cubic Ir2FeSc (Fm-3m, #225) was studied in r2SCAN, where its largest atom-resolved magnetic moment equals 3.56 μ_B, its magnetization equals 0.92 T, its absolute spin polarisation at the Fermi level equals 35 % and its ferromagnetic stabilization energy relative to the lowest competing magnetic order equals 122.1 meV per magnetic atom.
Within the learned potential PET-MAD, at its own relaxed structure and not DFT's, Sc2Si (P-62m) is found to have a volume after relaxation with a machine learning potential of 20.05 Å³ per atom, an E_f (MLIP energies, MLIP-relaxed geometries) of -0.663 eV/atom and a ML-potential decomposition energy (negative if stable, all structures relaxed with the same potential) of 73 meV/atom.
rhombohedral TaOsCu2O6 (R-3, #148) was studied in r²SCANh, where its magnetic moment per atom equals 0.00 μB/atom.
hexagonal Be3N2 (P6_3/mmc, #194) was studied in diffusion Monte Carlo on cohesion (with LDA's fixed nodes), where its DMC cohesive energy equals 5.16 eV/atom.
Within AFQMC on cohesion (against r²SCAN), triclinic Cs2Se2O7 (P1, #1) is found to have an AFQMC correction to the cohesive energy of 0.00 eV/atom.
Within r²SCAN+D4, rhombohedral GaSbPo2 (R-3m, #166) is found to have an atomic volume of 31.1 Å³ per atom.
orthorhombic YSiO2N (Pnma, #62) was studied in r2SCAN, where its theoretical band-gap energy equals 3.73 eV.
Al3O3N (R-3m) was studied in HSE06, where its theoretical band-gap energy equals 5.86 eV.
tetragonal GaFe2La5 (I4/mcm, #140) was studied in r2SCAN, where its atomic volume equals 28.0 Å³ per atom.
Within r²SCANh, trigonal Y3PrH6 (P-3m1, #164) is found to have a formation energy from the elements of -0.72 eV/atom.
Y3RuSb6 (Pbcm) was studied in r²SCAN+rVV10, where its ρ_calc equals 7.07 g/cm3, its energy relative to competing phases equals 118 meV/atom, its E_coh equals 4.46 eV/atom and its total density of states (TDOS) at E_F equals 0.47 per eV per atom.
rhombohedral Mo2Hf2N (R-3m, #166) was studied in r2SCAN, where its formation energy from the elements equals -0.55 eV/atom.